Computed values

crystal & symmetry & case & method & result & observed \\
\hline
TiTaNb5N7 & Cm, monoclinic & - & SCAN & N(E) within ~0.4 eV of EF 0.395 states/eV per atom & - \\
K3Fe2F7 & I4/mmm & - & PBE+U & average volume per atom 15.9 Å3/atom & - \\
H3GaO3 & P21/c, monoclinic & using the H3AlO3 cell parameters & PBE+D3(BJ) & avg. NN distance rNN 1.129 angstrom; average of the 6 shortest interatomic distances from the Ga site 1.979 angstrom & - \\
Co2PdPt & P21/m, monoclinic & - & EAM (force field) & shear modulus (VRH average) 60.21 GPa; Young's modulus (Voigt–Reuss–Hill average) 165.5 GPa; Poisson's ratio (Voigt–Reuss–Hill average) 0.374; aggregate compressional wave velocity VP 4.727 km s⁻¹; S-wave velocity of the polycrystalline material 2.121 km s⁻¹; Debye temperature derived from elastic moduli 302.9 K & - \\
ScCuOTe & Pmm2, orthorhombic & (001)-plane biaxial strain: +3%, cell clamped out of plane & PBE & elastic strain energy 22.96 meV atom⁻¹; mean in-plane stress σ∥ (positive = tensile) 6.112 GPa & - \\
Mn3Ga & Pm-3n & - & r2SCAN & calculated E_gap 0.00 eV & Mn3Ga (tetragonal DO22, I4/mmm): band gap 0 eV (a metal, no gap) \\
WMoSi4 & P2 & - & PBEsol & K0 228 GPa & - \\
ideal beta-cristobalite germanium oxide & Fd-3m, cubic & - & HSEsol & calculated E_gap 4.93 eV & GeO2 (rutile, P42/mnm): band gap 4.68 eV \\